| compound | space group | method | DOS within ~0.4 eV of EF [states/eV per atom] |
|---|---|---|---|
| intermetallic Ta₆Cd₃Ag | Amm2 | DFT-LDA | 0.574 |